Calculations on the (10-2) surface of CsNH2SO3 (space group P21/c) (ending in half a plane of H over N, half a plane of H and O) with r2SCAN yield a surface formation energy of 0.12 J/m2.
With r2SCAN, we obtain for the (010) surface of MgHgS2 (space group Cm) (ending in MgHgS2 over MgHgS2, from the bulk band edges) an ionization potential of 6.05 eV.
Calculations on the point defect Cl_{O} in C₁₈H₃₂CdN₆O₈ (space group No. 5) (site 4c at 0.07 0.29 0.31) with r2SCAN+rVV10 with HSE06 band edges yield a (+1/0) defect level above the top of the valence band of 3.06 eV, a (+1/0) defect level below the bottom of the conduction band of 3.22 eV, a (0/-1) defect level above the top of the valence band of 4.42 eV and a (0/-1) defect level below the bottom of the conduction band of 1.86 eV.
Calculations on the point defect Hᵢ in antiperovskite K₃OI with HSE06 yield a (+1/0) defect level above the top of the valence band of 2.30 eV and a (+1/0) defect level below the bottom of the conduction band of 0.08 eV.
Calculations on La on Ca's site in Ca2ZnO3 (space group Cmc21) (in the growth that favours it most) with r2SCAN with HSE06 band edges yield a charge-state +1 formation energy (E_F at the VB maximum) of -2.19 eV and a charge-state 0 formation energy (E_F at the VB maximum) of 1.81 eV.
With r2SCAN with HSE06 band edges, we obtain for the point defect Oᵢ in Bi₆MgO₁₆S₂ (space group No. 5) (in the growth that favours it most) (remark: further charges may be stable) a charge-state +2 formation energy (E_F at the VB maximum) of 1.47 eV, a charge-state +1 formation energy (E_F at the VB maximum) of 2.03 eV, a charge-state 0 formation energy (E_F at the VB maximum) of 2.93 eV, a charge-state -1 formation energy (E_F at the VB maximum) of 4.90 eV and a charge-state -2 formation energy (E_F at the VB maximum) of 6.76 eV.
Calculations on the point defect V_{As} in CuPt-ordered InAs₀.₅P₀.₅ (in the growth that favours it most) with r2SCAN+rVV10 with HSE06 band edges yield a defect formation energy with E_F halfway between the VBM and CBM of 1.89 eV.
With RPA+ on HSE06's orbitals, we obtain for Y migration by the vacancy mechanism in AlN (wurtzite, on Al's site, paired with a vacancy of Al, charge -3) (remark: this method missed its lab check) a diffusion barrier in the (0 0 1) plane of 2.85 eV.
With r2SCAN, we obtain for a random substitutional alloy of La₀.₅Y₀.₅VO₄ (space group No. 141) a ΔH_mix of 11.4 meV per atom, a ΔH_mix/[x(1 − x)] of 0.274 eV per shared site, a crystal density of 4.45 g/cm³ and a volume in excess of the Vegard's law prediction of 0.1 %.
Calculations on GaInMgTe₄(001) surface (space group No. 82) (terminated by half a layer of In over 2 Te) with r2SCAN+rVV10 yield an averaged surface energy E_surf of 0.60 J/m2, an offset of occupied surface levels above the VB edge of 0.18 eV, an E_CBM − E_SS (lowest unoccupied surface state) of 0.55 eV and an isotropic part of the mean tensile surface stress of 0.7 N/m.
Calculations on the point defect Cr_{Cu} in CuBSe₂ (space group No. 33) with HSE06 yield a (+1/0) defect level above the top of the valence band of 0.55 eV and a (+1/0) defect level below the bottom of the conduction band of 2.06 eV.
With r2SCAN, we obtain for the (10-10) surface of CePt2B (space group P6222) (ending in 2 Pt over CeB) a vacuum work function of 3.98 eV.